* Sc2CaTe2Se2 (#10): PBEsol density 4.686 g/cm³, mean distance to the nearest neighbour 2.748 Å, lattice constant a 6.777 Å, lattice constant b 4.042 Å, lattice constant c 7.171 Å, β of the conventional cell 101.6 °
* La2Ni2In (P4/mbm), (100) surface, 7.5 Å film: r2SCAN surface energy 1.10 J/m2
* MgO (Fm-3m), Bi substituting for Mg, 1 in 16: HSE06 (remark: doubtful: the moment doesn't fit the electron count, so bands are partly filled on this k-mesh) calculated widest gap near the Fermi level 4.575 eV, calculated gap between filled and empty levels 0.000 eV, net spin moment of the cell 0.767 μB, largest spin moment on one atom 0.236 μB [lab value: undoped MgO (Fm-3m): band gap 7.7 eV (approximate)]
* K2Al2ZrO6 (R-3m): r2SCAN electron effective mass 0.49 m_e
* chalcostibite copper antimony disulfide: HSE06 calculated band gap 1.64 eV [lab value: optical gap 1.5 eV (surface oxidised to antimony oxide, optical measurements)]
* AuLi3 (#225): PBEsol density of states within about 0.4 eV of the Fermi level 0.332 states/eV per atom
* GaInAsSb (#160), (11-20) surface, film 6.5 angstroms in thickness: PBEsol mean distance to the nearest neighbour 2.570 Å, distance between the film's outermost nuclei 5.166 Å, shortest distance between two atoms 2.469 Å
* A15 V3Ga (Pm-3n): r2SCAN (remark: doubtful) magnetic moment 0.41 μB/atom
* Au2O3 (gold(III) oxide) (#43), (010) surface, film 12.8 angstroms in thickness: r2SCAN electron affinity 6.28 eV
* fcc nickel, (111) surface, film 6.0 angstroms in thickness: PBE magnetic moment 0.65 μB/atom
* In2PBr (Pmn21), (100) surface, 6.2 Å film: PBEsol+D3(BJ) electron affinity 4.36 eV
* CaSrH4 (#31), (100) surface, film 7.5 angstroms in thickness: PBE electron affinity 1.22 eV